Within r²SCAN, Mg₃Rh₂PtIn₃ [P6̄2m] is found to have a shear modulus μ of 41.2 GPa, an elastic modulus of 109 GPa, a negative ratio of transverse to axial strain of 0.33, a D_calc of 8.54 g cm⁻³, a bulk modulus of elasticity of 102 GPa and an A^U of 0.30.
Within r²SCAN, Sc₄PdAgZn₂ [R3̄m] is found to have a shear modulus μ of 41.3 GPa, an elastic modulus of 108 GPa, a negative ratio of transverse to axial strain of 0.31, a D_calc of 5.82 g cm⁻³, a bulk modulus of elasticity of 92.4 GPa and an A^U of 0.71.
La₄Ni₂Ag₃ [P2/m] was studied in r²SCAN, where its shear modulus μ equals 18.5 GPa, its elastic modulus equals 50.0 GPa, its negative ratio of transverse to axial strain equals 0.35, its D_calc equals 7.55 g cm⁻³, its bulk modulus of elasticity equals 54.7 GPa and its A^U equals 0.12.
Within r²SCAN, La2TeF4 [R-3m] is found to have a shear modulus μ of 42.3 GPa, an elastic modulus of 110 GPa, a negative ratio of transverse to axial strain of 0.30, a D_calc of 6.31 g cm⁻³, a bulk modulus of elasticity of 90.4 GPa and an A^U of 0.63.
Within r²SCAN+rVV10, C₁₀H₈CdN₆S₂ [Cmce] is found to have a shear modulus μ of 7.3 GPa, an elastic modulus of 18.8 GPa, a negative ratio of transverse to axial strain of 0.30, a D_calc of 2.01 g cm⁻³, a bulk modulus of elasticity of 14.2 GPa and an A^U of 1.9.
Within r²SCAN, NiMnTe₃ [R3̄] is found to have a shear modulus μ of 20.5 GPa, an elastic modulus of 54.2 GPa, a negative ratio of transverse to axial strain of 0.32, a D_calc of 6.92 g cm⁻³, a bulk modulus of elasticity of 49.6 GPa and an A^U of 0.72.
BaCaBi [I4/mmm] was studied in r²SCAN+rVV10, where its shear modulus μ equals 21.4 GPa, its elastic modulus equals 51.8 GPa, its negative ratio of transverse to axial strain equals 0.21, its D_calc equals 5.50 g cm⁻³, its bulk modulus of elasticity equals 29.9 GPa and its A^U equals 0.50.
As measured, Cu2ZnSnSe4 (I-4) has a density of 5.62 g/cm³ (tetragonal, experimental). kesterite-type CZTSe was studied in r²SCAN, where its shear modulus μ equals 26.8 GPa, its elastic modulus equals 70.6 GPa, its negative ratio of transverse to axial strain equals 0.32, its D_calc equals 5.63 g cm⁻³, its bulk modulus of elasticity equals 64.1 GPa and its A^U equals 0.87.